## AlN (aluminum nitride), defect pair of Ge at the Al position and Be at the Al position (Ge<sub>Al</sub>–Be<sub>Al</sub>), charge -1, spin 1/2, about Cs symmetry, nucleus: Al with 4 N at 1.89 to 1.91 Å, 2.94 Å from the atom with the most spin, mean of 2 alike, the higher in isotropic coupling's size of 2 such
r²SCAN on HSE06 geometries results
remark: this charge is never the stable one
²⁷Al C<sub>Q</sub>: -2.01 MHz
Voronoi atomic spin population ρ: 0.030 electrons

## α-alumina (No. 167), defect pair of Zn at the Al position and Y at the Al position (Zn<sub>Al</sub>–Y<sub>Al</sub>), charge 0, spin 1/2, about C1 symmetry, nucleus: Al with 6 O at 1.84 to 1.98 Å, 1.87 Å from the atom with the most spin
HSE06 results
²⁷Al C<sub>Q</sub>: -2.12 MHz
η: 0.63
Voronoi atomic spin population ρ: -0.007 electrons
s-orbital spin population in the atom's PAW sphere: -0.002 electrons
p-projected spin magnetization within the atom's PAW sphere: -0.004 electrons
N<sub>d</sub>↑ − N<sub>d</sub>↓ in the atom's PAW sphere: -0.001 electrons